Simulation summary

monoclinic HfO2 (P2_1/c, monoclinic), Ba–W complex (Ba_{Hf}–W_{Hf}), charge -1, spin 1/2, about C1 symmetry, nucleus: O with 1 W at 1.92 Å and 2 Hf at 2.09 to 2.19 Å, 1.92 Å from the atom with the most spin; r2SCAN on HSE06 geometries (remark: in a test radical the isotropic part was over 25% off the all-electron value); isotropic ¹⁷O hyperfine coupling a -9.61 MHz; axial ¹⁷O hyperfine coupling b (A∥ = a + 2b) -9.22 MHz